## Si, Pt–B defect pair (PtSi–BSi), charge 0, spin 1/2, about C3v symmetry, nucleus: Si with 4 Si at 2.35 to 2.38 Å, 7.83 Å from the atom with the most spin, mean of 3 alike
r²SCAN on HSE06 geometries results
remark: the isotropic part lacks core polarization
isotropic hyperfine interaction with the ²⁹Si nucleus: -6.21 MHz
anisotropic part b of the silicon-29 hyperfine interaction (where A∥ = a + 2b): -1.32 MHz